Crystal & Functional & Remark & Result \\
\hline
amorphous As27Te36Se30S7 & r2SCAN with HSE06's shift & a learned potential made the glass & refractive index at 1550 nm 3.605 \\
amorphous Fe76B12Hf12 & r2SCAN & a learned potential made the glass & density 8.860 g/cm³; mean coordination 12.3; mean bond length 2.585 Å; formation energy 0.0222 eV/atom \\
amorphous Ge27As15Se58 & r2SCAN+rVV10 & a learned potential made the glass & density 4.339 g/cm³; Young's modulus 19.5 GPa; mean coordination 2.69; mean bond length 2.404 Å; formation energy -0.151 eV/atom \\
amorphous Si78Zr12Y10 oxide & r2SCAN with HSE06's shift & a learned potential made the glass & calculated Tauc gap 5.83 eV; refractive index at 633 nm 1.604 \\
amorphous HfTaGeO$_x$ (Hf:Ta:Ge = 59:34:7) & r2SCAN+rVV10 & a learned potential made the glass & density 8.332 g/cm³; Young's modulus 114 GPa; mean coordination of the cations 6.02; mean bond length 2.050 Å; formation energy -3.33 eV/atom \\
amorphous N52Si48 at 2.982 g/cm³ & r2SCAN & a learned potential made the glass & static dielectric constant 9.50 \\
amorphous TiTaLaBaO$_x$ (Ti:Ta:La:Ba = 36:32:18:14) & r2SCAN & a learned potential made the glass & static dielectric constant 20.4 \\
amorphous Si-Al-O-N (cation ratio Si:Al = 65:35, N/(N+O) = 0.24) & r2SCAN with HSE06's shift & a learned potential made the glass & calculated Tauc gap 5.89 eV; refractive index at 633 nm 1.685 \\
amorphous zirconium titanium oxide (Zr$_{0.89}$Ti$_{0.11}$O$_2$) & r2SCAN+rVV10 & a learned potential made the glass & density 5.391 g/cm³; Young's modulus 140 GPa; mean coordination of the cations 6.53; mean bond length 2.118 Å; formation energy -3.62 eV/atom \\
amorphous SiBGeLiO$_x$ (Si:B:Ge:Li = 56:25:10:9) & r2SCAN & a learned potential made the glass & static dielectric constant 4.30 \\
amorphous TaTiHfO$_x$ (Ta:Ti:Hf = 51:25:24) & r2SCAN & a learned potential made the glass & static dielectric constant 21.5 \\
amorphous Ge–Si–Se (45 at.% Ge, 16 at.% Si and 39 at.% Se) & r2SCAN with HSE06's shift & a learned potential made the glass & refractive index at 1550 nm 3.617 \\
amorphous HfAlScO$_x$ (Hf:Al:Sc = 43:38:19) & r2SCAN & a learned potential made the glass & static dielectric constant 16.2 \\
amorphous Si68Al32 oxide & r2SCAN with HSE06's shift & a learned potential made the glass & calculated Tauc gap 6.57 eV; refractive index at 633 nm 1.496 \\
amorphous Ge–As–Te–Se (10 at.% Ge, 10 at.% As, 58 at.% Te and 22 at.% Se) & r2SCAN with HSE06's shift & a learned potential made the glass & refractive index at 1550 nm 3.848 \\
amorphous hafnium silicon yttrium oxide (Si/(Hf+Si+Y) = 0.13, Y/(Hf+Si+Y) = 0.05) & r2SCAN+rVV10 & a learned potential made the glass & density 8.315 g/cm³; Young's modulus 135 GPa; mean coordination of the cations 6.03; mean bond length 2.072 Å; formation energy -3.63 eV/atom \\
amorphous Si40Y32Al28 oxynitride with 13% N & r2SCAN with HSE06's shift & a learned potential made the glass & calculated Tauc gap 5.24 eV; refractive index at 633 nm 1.781 \\
amorphous ZrWO$_x$ (Zr:W = 75:25) & r2SCAN+rVV10 & a learned potential made the glass & density 5.844 g/cm³; Young's modulus 104 GPa; mean coordination of the cations 6.21; mean bond length 2.077 Å; formation energy -3.22 eV/atom \\
amorphous HfYAlLaO$_x$ (Hf:Y:Al:La = 48:20:17:15) & r2SCAN & a learned potential made the glass & static dielectric constant 19.5 \\
amorphous AlZrO$_x$ (Al:Zr = 66:34) & r2SCAN+rVV10 & a learned potential made the glass & density 4.098 g/cm³; Young's modulus 142 GPa; mean coordination of the cations 5.30; mean bond length 1.951 Å; formation energy -3.37 eV/atom \\
amorphous Ti53Nb47 oxide & r2SCAN with HSE06's shift & a learned potential made the glass & calculated Tauc gap 4.04 eV; refractive index at 633 nm 2.328 \\
amorphous Hf58Sc23Al19 oxide & r2SCAN+rVV10 & a learned potential made the glass & density 7.260 g/cm³; Young's modulus 148 GPa; mean coordination of the cations 5.89; mean bond length 2.059 Å; formation energy -3.66 eV/atom \\
amorphous Ag–Ga–Se (22 at.% Ag, 20 at.% Ga and 58 at.% Se) & r2SCAN with HSE06's shift & a learned potential made the glass & refractive index at 1550 nm 3.003 \\
amorphous Zr-Hf-La-O-N (cation ratio Zr:Hf:La = 67:24:9, N/(N+O) = 0.23) & r2SCAN with HSE06's shift & a learned potential made the glass & calculated Tauc gap 3.63 eV; refractive index at 633 nm 2.333 \\
amorphous Ge–Sb–Se (6 at.% Ge, 46 at.% Sb and 48 at.% Se) & r2SCAN+rVV10 & a learned potential made the glass & density 5.265 g/cm³; Young's modulus 20.4 GPa; mean coordination 2.70; mean bond length 2.672 Å; formation energy -0.112 eV/atom \\
amorphous BMgSiO$_x$ (B:Mg:Si = 50:40:10) & r2SCAN & a learned potential made the glass & static dielectric constant 6.20 \\
amorphous Si:H (24 at.% H, density 2.285 g/cm³) & r2SCAN+rVV10 & a learned potential made the glass & Young's modulus 102 GPa; mean coordination 4.01; mean bond length 2.327 Å; formation energy 0.239 eV/atom; pressure 4.4 GPa \\
amorphous Si–C–O (79 at.% Si, 16 at.% C and 5 at.% O, density 2.410 g/cm³) & r2SCAN+rVV10 & a learned potential made the glass & Young's modulus 136 GPa; mean bond length 2.191 Å; formation energy 0.0509 eV/atom; pressure -3.2 GPa \\
amorphous Hf-Al-Zr-O-N (cation ratio Hf:Al:Zr = 72:22:6, N/(N+O) = 0.06) & r2SCAN & a learned potential made the glass & static dielectric constant 18.0 \\
amorphous Si76Ca24 oxynitride with 18% N & r2SCAN with HSE06's shift & a learned potential made the glass & calculated Tauc gap 5.86 eV; refractive index at 633 nm 1.645 \\
amorphous tantalum titanium oxide (Ti/(Ta+Ti) = 0.24) & r2SCAN with HSE06's shift & a learned potential made the glass & calculated Tauc gap 4.32 eV; refractive index at 633 nm 2.173 \\
amorphous AlCaBSiO$_x$ (Al:Ca:B:Si = 61:17:14:8) & r2SCAN+rVV10 & a learned potential made the glass & density 2.821 g/cm³; Young's modulus 97.0 GPa; mean coordination of the cations 4.47; mean bond length 1.886 Å; formation energy -3.15 eV/atom \\